Q: What does r2SCAN give for LiTiPtGa in P4/nmm, #129?
A: The N(E) within ~0.4 eV of E_F is 0.407 states/eV per atom and the total energy with respect to the F-43m-ordered phase is 304.9 meV per atom.

Task: estimate the HSE06 result for Ta3V2Mo4 in P-3m1, #164 (remark: doubtful).
Answer: N(E) within ~0.2 eV of E_F 0.704 states/eV per atom